Simulation summary

Task: estimate the GGA-PBEsol result for MgPbCdO2ICl (space group Cm) (remark: doubtful).
Answer: hole mass (harmonic mean over directions) 0.775 m_e

Task: estimate the GGA-PBEsol result for BSiPN4 (space group R3).
Answer: hole mass (harmonic mean over directions) 1.145 m_e, shear modulus (Hill average) 87.01 GPa, Young's modulus (Hill average) 229.8 GPa, elastic constant C11 444.4 GPa and elastic constant C12 121.0 GPa

Q: What does GGA-PBEsol give for Ca2LaTaO6 (space group P21/c)?
A: The hole mass (harmonic mean over directions) is 3.205 m_e, the shear modulus (Hill average) is 62.16 GPa, the Young's modulus (Hill average) is 161.3 GPa, the Poisson's ratio (Hill average) is 0.297 and the longitudinal speed of sound in a polycrystal is 5.995 km/s.

Task: estimate the r²SCAN+D3(BJ) result for monoclinic Al3GaGeSb2Te (space group Cm).
Answer: hole mass (harmonic mean over directions) 0.204 m_e and energy of mixing from Ga4GeSb2Te and Al4GeSb2Te in the I-42m structure 1.659 meV/atom

Q: What does TASK give for rhombohedral K2SnTeO6 (space group R3) (remark: doubtful)?
A: The hole mass (harmonic mean over directions) is 7.948 m_e.

Task: estimate the GGA-PBEsol result for monoclinic Sc2TiGeO7 (space group Cm) (remark: doubtful).
Answer: hole mass (harmonic mean over directions) 3.860 m_e

Q: What does GGA-PBEsol give for rhombohedral Ge4SSe2Te (space group R3m) (remark: doubtful: it relaxed to a cell whose proportions differ from the given one's by over 8%)?
A: The hole mass (harmonic mean over directions) is 0.160 m_e.

Task: estimate the WC result for Mg2PbSnSe4 (space group P2/m).
Answer: hole mass (harmonic mean over directions) 0.225 m_e

Q: What does GGA-PBEsol give for triclinic Mg4Cd2Te5Se (space group P1)?
A: The hole mass (harmonic mean over directions) is 0.338 m_e, the shear modulus (Hill average) is 12.65 GPa, the Young's modulus (Hill average) is 34.26 GPa, the highest zone-centre vibration of the computed cell is 265.0 cm⁻¹, the energy of mixing from Mg2CdTe3 and Mg2CdSe3 in the Cc structure is 11.41 meV/atom and the Poisson's ratio (Hill average) is 0.354.

Q: What does r²SCAN+D3(BJ) give for orthorhombic ordered Mg0.2Cd0.8Te (space group Imm2)?
A: The hole mass (harmonic mean over directions) is 0.306 m_e.

Task: estimate the r²SCAN result for trigonal NaIrS2 (space group P-3m1).
Answer: hole mass (harmonic mean over directions) 0.910 m_e

Task: estimate the r²SCAN result for Ba2LuO3Br (space group P4/nmm).
Answer: hole mass (harmonic mean over directions) 1.509 m_e